DFT results

DD-r²SCANH run on TiGeO4 (Pmmm), Cl_O (next to 1 Ge and 2 Ti), 1 out of 24 (remark: doubtful) finished: theoretical widest gap in the density of states around EF = 2.007 eV
DFT (r2SCAN) run on ZnRu6V5 (Cmmm) finished: volume per atom = 13.3 Å3/atom